According to r²SCAN on HSE06 geometries, Be on B's site next to Be on B's site in h-BN [P63/mmc] (at the measured lattice, charge +1, spin 3/2, about C1 symmetry, nucleus: N with 2 B at 1.45 Å and 1 Be at 1.66 Å, 2.68 Å from the atom with the most spin) has a ¹⁴N nuclear quadrupole coupling constant of 3.11 MHz and a site spin magnetisation (Voronoi-cell integration) of 0.441 electrons.
At the r²SCAN on HSE06 geometries level, a silicon-on-nitrogen antisite neighboring a magnesium atom occupying a silicon lattice site in β-Si₃N₄ (charge -2, spin 1/2, on the N site with 3 Si at a mean 1.74 Å, about Cs symmetry, nucleus: N with 2 Si at 1.65 to 1.66 Å and 1 Mg at 1.95 Å, 2.8 Å from the atom with the most spin, mean of 2 alike) shows a ¹⁴N nuclear quadrupole coupling constant of 1.46 MHz and a site spin magnetisation (Voronoi-cell integration) of 0.054 electrons.
At the HSE06 level, an yttrium atom occupying an aluminum lattice site neighboring a germanium atom occupying an aluminum lattice site in wurtzite AlN (charge 0, spin 1/2, about C1 symmetry, nucleus: N with 2 Al at 1.83 to 1.84 Å, 1 Ge at 1.91 Å and 1 Y at 2.19 Å, 1.91 Å from the atom with the most spin) (remark: this charge is never the stable one; the sign means little, as η is near 1) shows a ¹⁴N nuclear quadrupole coupling constant of -2.07 MHz and a η_Q of 0.91.
According to r²SCAN on HSE06 geometries, a titanium atom occupying a magnesium lattice site neighboring a nitrogen atom occupying an oxygen lattice site in periclase (MgO) (charge +2, spin 1/2, about C2v symmetry, nucleus: N with 1 Ti at 2.00 Å and 5 Mg at 2.18 to 2.25 Å, part of the defect and with the most spin) has a ¹⁴N nuclear quadrupole coupling constant of 5.83 MHz and a site spin magnetisation (Voronoi-cell integration) of 0.711 electrons.